Simulation summary

Nb2Pt3S8Se2 (P-3m1), neutral vacancy on the Se sublattice, 45-atom cell by r²SCAN+D3(BJ) (remark: doubtful: the cells may differ in a second way, such as a distortion that only some of them made, so their differences needn't come from the stated change) -> density of states within about 0.4 eV of the Fermi energy 0.292 states/eV per atom
TiZrCoSi2 (F222) by HSE06 -> density of states within about 0.4 eV of the Fermi energy 0.390 states/eV per atom, spin polarisation near the Fermi level 26.14 %, highest spin magnetic moment among all atomic sites 1.764 μ_B